Computed values

[HSE06] hcp Ru in P6_3/mmc, No. 194, strained +3.38% in shear between [1-100] and [0001]: density of electronic states g(E) within roughly 0.2 eV on either side of the Fermi level = 0.606 states/eV per atom, mean Fermi velocity ⟨vF⟩ = 8.944 10⁵ m/s
[r2SCAN] RuPt6Ag3 in P3m1, No. 156, keeping the RuCo6Ag3 lattice: density of electronic states g(E) within roughly 0.2 eV on either side of the Fermi level = 0.846 states/eV per atom
[LAK] HfNbS4 in P2/m, No. 10: density of electronic states g(E) within roughly 0.2 eV on either side of the Fermi level = 0.394 states/eV per atom
[r2SCAN] WTiSi3C5 in P3m1, No. 156: density of electronic states g(E) within roughly 0.2 eV on either side of the Fermi level = 0.310 states/eV per atom
[AM05] CaPb2 in R-3m, No. 166: density of electronic states g(E) within roughly 0.2 eV on either side of the Fermi level = 0.235 states/eV per atom, mean Fermi velocity ⟨vF⟩ = 5.092 10⁵ m/s
[PBEsol] LiAu2 in Fd-3m, on the lattice of LiPt2: density of electronic states g(E) within roughly 0.2 eV on either side of the Fermi level = 0.238 states/eV per atom
[r2SCAN] RuPtGe2Si2 in R-3m, No. 166: density of electronic states g(E) within roughly 0.2 eV on either side of the Fermi level = 0.405 states/eV per atom
[AM05] Sc2Cu2Ga in P4/mbm, No. 127 (remark: doubtful): density of electronic states g(E) within roughly 0.2 eV on either side of the Fermi level = 0.746 states/eV per atom
[r2SCAN+rVV10] ZrMoSi in I4/mmm, No. 139: density of electronic states g(E) within roughly 0.2 eV on either side of the Fermi level = 0.483 states/eV per atom, total energy with respect to the Pnma structure = 84.49 meV/atom
[PBEsol] Ba2NiPtSe6 in P-3m1, No. 164: density of electronic states g(E) within roughly 0.2 eV on either side of the Fermi level = 0.425 states/eV per atom
[HSE06] Fe3Pt2Ni in C2/m, at 9 GPa: density of electronic states g(E) within roughly 0.2 eV on either side of the Fermi level = 0.412 states/eV per atom, spin polarization near the Fermi level = -41.95 %, maximum site-projected spin moment = 3.409 μB
[rSCAN] δ-Pd2Al3, under uniaxial strain of +1% in the [1-100] direction: density of electronic states g(E) within roughly 0.2 eV on either side of the Fermi level = 0.216 states/eV per atom
[HSE06] Pt5Al3 in Cmmm, No. 65: density of electronic states g(E) within roughly 0.2 eV on either side of the Fermi level = 0.249 states/eV per atom
[r2SCAN+rVV10] Ta2Nb7 in C2/m, No. 12, at p = 6 GPa: density of electronic states g(E) within roughly 0.2 eV on either side of the Fermi level = 1.316 states/eV per atom
[revTPSS] Pu in Fddd, No. 70, (010) biaxial strain, ε = +1.2%: density of electronic states g(E) within roughly 0.2 eV on either side of the Fermi level = 2.108 states/eV per atom, mean Fermi velocity ⟨vF⟩ = 2.434 10⁵ m/s
[LDA] Nb3Au2 in I4/mmm, No. 139: density of electronic states g(E) within roughly 0.2 eV on either side of the Fermi level = 0.700 states/eV per atom
[GAM] CuAlTe2 in R3m, No. 160: density of electronic states g(E) within roughly 0.2 eV on either side of the Fermi level = 0.089 states/eV per atom
[HSE06] VPd2 in Immm, No. 71, (010) biaxial strain, ε = +2%: density of electronic states g(E) within roughly 0.2 eV on either side of the Fermi level = 0.653 states/eV per atom, mean Fermi velocity ⟨vF⟩ = 5.038 10⁵ m/s, E_strain = 5.105 meV/atom, average of the two in-plane principal stresses (tension taken as positive) = 2.698 GPa
[LDA] IrCoCu2Al6 in P3m1: density of electronic states g(E) within roughly 0.2 eV on either side of the Fermi level = 0.240 states/eV per atom
[optB88-vdW] Ag7Al in Fmmm, No. 69: density of electronic states g(E) within roughly 0.2 eV on either side of the Fermi level = 0.279 states/eV per atom
[HSE06] MoP2 in Cmc2_1, No. 36, under uniaxial strain of +1.5% in the [100] direction: density of electronic states g(E) within roughly 0.2 eV on either side of the Fermi level = 0.126 states/eV per atom, E_strain = 3.168 meV/atom, uniaxial normal stress (compression negative) = 4.537 GPa
[N12] Zr4Mo3 in I4/mmm, No. 139: density of electronic states g(E) within roughly 0.2 eV on either side of the Fermi level = 1.390 states/eV per atom
[PBEsol] TaNb2 in Fd-3m, No. 227: density of electronic states g(E) within roughly 0.2 eV on either side of the Fermi level = 0.780 states/eV per atom
[r2SCAN] corundum-type Ti2O3 in R-3c, +3% uniaxial strain along [1-100], other dimensions held: density of electronic states g(E) within roughly 0.2 eV on either side of the Fermi level = 0.392 states/eV per atom, E_strain = 9.234 meV/atom, uniaxial normal stress (compression negative) = 9.895 GPa